Computed values

| crystal | space group | case | theory | remark | result | measured |
|---|---|---|---|---|---|---|
| cubic BaSnO3 | Pm-3m | - | HSE06 | - | calculated widest band gap in the vicinity of the Fermi level 2.616 eV; calculated HOMO-LUMO gap 2.616 eV | band gap = 3.1 eV (perovskite) |
| NaLiTa₂S₄(112̄0) surface | P3̄m1 | 8.3 Å slab | HSE06 | - | EA 3.3 eV | - |
| Pd₅Au₂Cu | I4/mmm | neutral missing Cu atom, supercell size: 32 atoms, reference: pure elements | PBEsol | - | formation energy 1.3 eV | - |
| ZnMoF₆ | C2/m | - | r2SCAN | doubtful: it includes the strain energy of another functional's geometry | heat of formation -2.6 eV per atom | - |
| MgHf2Zr | P4mm | - | TM | - | average DOS within approximately ±0.4 eV of the Fermi level 0.925 states/eV per atom | - |
| ZrFe₄Si₂(100) surface | P4₂/mnm | 3.4 Å slab | PBEsol | - | work function 4.5 eV | - |
| Mg₄IrRh₃ | R3̄m | - | SevenNet-l3i5 (machine-learned potential) | - | bulk modulus B 133 GPa | - |
| Sc₃SiC | Pm3̄m | In at the Si position, 1 in every 7 substituted | r2SCAN | - | average DOS within approximately ±0.4 eV of the Fermi level 0.403 states/eV per atom | - |
| MgLa₂Au₃Ga₄ | P4̄m2 | neutral interstitial C, supercell size: 30 atoms, reference: pure elements | PET-MAD-S 1.6 (machine-learned potential) | - | formation energy 2.0 eV | - |
| MnAs₂F₁₂ | P1̄ | - | LDA+U | - | net magnetization 0.3 Bohr magnetons per atom | - |
| Au7AgIn2Sn2 | C2/m | Al substituting for Sn, 1 in 4 | AM05 | doubtful | average DOS within approximately ±0.4 eV of the Fermi level 0.379 states/eV per atom | - |
| Hf₆GeAs₂(101̄0) surface | P6̄2m | 18.7 Å slab | HSE06 | - | calculated bandgap energy 0.0 eV | - |